Calculated properties

Calculations on ScMgHfAg in P4mm, no. 99 with r2SCAN yield an Im ε_inter at ħω = 0.5 eV of 43, an Im ε_inter at ħω = 0.75 eV of 33, an Im ε_inter at ħω = 1 eV of 40, an Im ε_inter at ħω = 1.25 eV of 36, an Im ε_inter at ħω = 1.5 eV of 34 and an Im ε_inter at ħω = 2 eV of 19.
Calculations on YTaN2 in Pnma with r2SCAN yield an Im ε_inter at ħω = 0.5 eV of 36, an Im ε_inter at ħω = 0.75 eV of 27, an Im ε_inter at ħω = 1 eV of 21, an Im ε_inter at ħω = 1.25 eV of 17, an Im ε_inter at ħω = 1.5 eV of 16 and an Im ε_inter at ħω = 2 eV of 17.
With r2SCAN+rVV10, we obtain for Pd3Au3Te8 in R-3m, no. 166 an Im ε_inter at ħω = 0.5 eV of 75, an Im ε_inter at ħω = 0.75 eV of 52, an Im ε_inter at ħω = 1 eV of 36, an Im ε_inter at ħω = 1.25 eV of 29, an Im ε_inter at ħω = 1.5 eV of 22 and an Im ε_inter at ħω = 2 eV of 14.
Calculations on TeSeBr in Cmcm, no. 63 with r2SCAN+rVV10 yield an Im ε_inter at ħω = 3 eV of 14 and an Im ε_inter at ħω = 5 eV of 5.1.
With r2SCAN, we obtain for Y2IrPd in P4/mmm, no. 123 an Im ε_inter at ħω = 3 eV of 8.9 and an Im ε_inter at ħω = 5 eV of 11.
Calculations on BiSb2 in P-3m1, no. 164 with r2SCAN+rVV10 yield an Im ε_inter at ħω = 3 eV of 10 and an Im ε_inter at ħω = 5 eV of 4.0.
Calculations on La4Pd12Cu in Im-3m, no. 229 with r2SCAN yield an Im ε_inter at ħω = 3 eV of 21 and an Im ε_inter at ħω = 5 eV of 9.9.
With r2SCAN, we obtain for BaNi4As3 in P4/mmm, no. 123 an Im ε_inter at ħω = 0.5 eV of 62, an Im ε_inter at ħω = 0.75 eV of 34, an Im ε_inter at ħω = 1 eV of 24, an Im ε_inter at ħω = 1.25 eV of 20, an Im ε_inter at ħω = 1.5 eV of 21 and an Im ε_inter at ħω = 2 eV of 11.